{"compound": "Ga₇TcSi₈O₂₈", "space_group": "P1", "method": "DFT (r2SCAN)", "remark": "the magnetic order is undecided", "lead of parallel spins over the best other order [meV per magnetic atom]": 0.0}
{"compound": "Sn₂TeSe", "space_group": "R3m", "method": "hybrid DFT (HSE06)", "computed least direct gap [eV]": 0.24, "computed band gap with spin-orbit coupling [eV]": 0.09}
{"compound": "GaTe", "space_group": "R-3m", "method": "the study of doping limits (r2SCAN+rVV10, against HSE06's band edges)", "p-type doping limit above the valence-band top [eV]": -1.28, "n-type doping limit below the conduction-band bottom [eV]": -0.32}
{"compound": "Si₃B₂N₆", "space_group": "I-43m", "method": "DFT (r2SCAN)", "computed band gap [eV]": 4.30}
{"compound": "CuAu-I ordered InGaAs₂", "space_group": "P-4m2", "system": "neutral vacancy on the indium sublattice (VIn), In-rich", "method": "r2SCAN+rVV10", "formation energy [eV]": 3.43}
{"compound": "α-TiO", "method": "DFT (r2SCAN)", "remark": "the magnetic order is undecided", "largest atomic moment [μB]": 0.23, "magnetisation [T]": 0.00, "size of the spin polarisation at Fermi level [%]": 0.00, "lead of parallel spins over the best other order [meV per magnetic atom]": -3}
{"compound": "Ta4SbS", "space_group": "Pmma", "method": "DFT (r2SCAN)", "formation energy [eV/atom]": -0.42}
{"compound": "CaMgS₂", "space_group": "R-3m", "method": "DFT (r2SCAN)", "volume [Å³/atom]": 20.3}
{"compound": "KTaSiO₅", "space_group": "C2/c", "method": "hybrid DFT (HSE06)", "computed least direct gap [eV]": 5.18}
{"compound": "Hf₆Ti₃C₂N₆", "space_group": "P-31m", "system": "Cu in dilute solid solution", "method": "DFT (r2SCAN)", "heat of solution of Cu [eV]": 2.38, "heat of solution of Cu at saturation [eV]": 2.46, "change of volume by one atom of Cu [Å³]": 10.9, "excess of the heat at saturation over that from the element [eV]": 0.09}
{"compound": "Ca₃MnN₃", "space_group": "P6₃/m", "system": "compare: structure", "method": "RPBE against the same structure relaxed again", "energy in RPBE above the lower structure in its try's report [meV per atom]": 13}
{"compound": "CuMo₂SbO₈", "space_group": "C2/c", "method": "hybrid DFT (HSE06)", "computed band gap [eV]": 1.53}